{"compound": "Mg3(BO3)(OH)2F", "space_group": "P21/m", "method": "r2SCAN+rVV10", "frequency of the lowest Γ-point optical mode [cm^-1]": 130, "top of the phonon spectrum at Γ with the LO–TO correction applied [cm^-1]": 3838}